DFT results

SG4 predicts that AlIn2P2As (I-4m2) (remark: doubtful) has a ⟨ε∞⟩ of 11.32 and a mean long-wavelength refractive index of 3.365.